First-principles data

According to PBEsol, ScBiO3 [Cc] (+1.5% biaxial strain in the (100) plane) has a lattice parameter along the a axis of 9.772 angstrom, a cell length b of 5.869 angstrom, a lattice parameter c of 10.16 angstrom, a density of 7.287 g/cm³, a mean distance to the closest neighbouring atom of 2.111 angstrom and a shortest Bi nearest-neighbour distance of 2.193 angstrom.
At the HSE06 level, CdHg6Se5Te2 [R3m, No. 160] shows an E_f of -0.34 eV atom⁻¹.
According to HSE06+D3(BJ), SnCl4 [C2/c, No. 15] (at 3 gigapascals) has a wavenumber of the lowest-lying optical phonon at the Brillouin zone centre (negative if imaginary) of 50.00 1/cm.
At the HSE06 level, CsI [P63/mmc] shows a theoretical energy band gap of 4.59 eV. When CsI (B2 (CsCl-type), Pm-3m) is measured, the band gap is 6.3 eV.
According to HSEsol, Ba2AuCu [R3m] (remark: without LO-TO splitting) has a top zone-centre optical mode of 136 1/cm.
According to r2SCAN, Rb2VCl3F [Immm, No. 71] (ε = +2.4% along [001], all other strain components zero) (remark: not the ground state) has a wavenumber of the lowest-lying optical phonon at the Brillouin zone centre (negative if imaginary) of 48.02 1/cm.
At the OFR2 level, TaTiW8 [P-1] (remark: doubtful: it includes the strain energy of another functional's geometry) shows an E_f of -0.07 eV atom⁻¹.
According to LDA, K4OBrI [I4mm, No. 107] (remark: doubtful: it includes the strain energy of another functional's geometry) has an E_f of -1.62 eV atom⁻¹.
At the PBEsol+D3(BJ) level, RbBrF2 [R-3m, No. 166] shows an E_f of -1.92 eV atom⁻¹.
According to PBEsol, SnPb3STe2Se [Pm] has a bulk modulus B0 of 45 GPa.
According to WC, tetragonal MoGe2 (-3.6% uniaxial deformation along [100]) has a DOS near EF (about ±0.2 eV) of 0.295 states/eV per atom, an avg. Fermi velocity vF of 4.311 10⁵ m/s, an E_strain of 17.00 meV atom⁻¹ and a uniaxial stress (tension positive) of -10.32 GPa.
According to PET-MAD-S 1.6+D3(BJ) (machine-learned potential), LiTiPdAl [F-43m, No. 216] has a Hill shear modulus of 65.23 GPa, a Hill-averaged Young's modulus of 165.4 GPa, a c11 of 166.7 GPa, a c12 of 94.55 GPa, a c44 of 96.91 GPa and a Voigt-Reuss-Hill Poisson ratio ν_VRH of 0.268.
At the PBEsol level, CrCu5 [P4/mmm, No. 123] (remark: not the ground state; doubtful; without LO-TO splitting) shows a top zone-centre optical mode of 282 1/cm.
At the LDA level, In3Ga2AsSb4 [R3m] (-1.5% uniaxial strain along [0001]) shows an E_strain of 1.790 meV atom⁻¹ and a uniaxial stress (tension positive) of -1.275 GPa.
At the HSE06 level, Cd3ZnTe4 [Amm2] (+1.5% uniaxial strain along [100]) shows a lattice parameter along the a axis of 4.629 angstrom, a cell length b of 9.135 angstrom, a lattice parameter c of 12.82 angstrom, a density of 5.593 g/cm³, a mean distance to the closest neighbouring atom of 2.759 angstrom and a shortest Te nearest-neighbour distance of 2.690 angstrom.
According to TPSS, Co2Al2Ge [P-3m1, No. 164] (remark: doubtful: it includes the strain energy of another functional's geometry) has an E_f of -0.40 eV atom⁻¹.